First-principles data

PbSnSi2O8 in Pmmm, No. 47 by HSE06@PBE -> computed band-gap energy 2.64 eV
AlGaInP3 in Imm2, No. 44, (001)-plane biaxial strain: -1% by PBE0@PBE -> computed minimum direct energy gap 2.836 eV
RuTi2 in Fm-3m by WC -> ΔEf -0.08 eV/atom
Zn2NiLa in Cmmm, No. 65, [010] axis strained uniaxially by +3.6% by GGA-PBE -> computed band-gap energy 0.00 eV